1. Sr₂YPd₄Sb₃ (#115): r2SCAN meta-GGA permittivity at 633 nm (ε1) 0.30, permittivity at 633 nm (ε2) 12
2. Sr₃Pt₇Ag₂ (#166): r2SCAN meta-GGA mean interband ε2 from 800 to 2500 nm 30
3. HfTa₂Ga₄ (#139): r2SCAN meta-GGA interband ε2 (0.5 eV) 59, interband ε2 (0.75 eV) 50, interband ε2 (1 eV) 33, interband ε2 (1.25 eV) 30, interband ε2 (1.5 eV) 28, interband ε2 (2 eV) 21
4. Sr₃BiMn₂Ti₂O₁₂ (#12): r2SCAN+U electron mass (at 3° from [10−1]) 1.3 m_e, electron mass (along b) 4.7 m_e, electron mass (at 3° from [101]) 7.5 m_e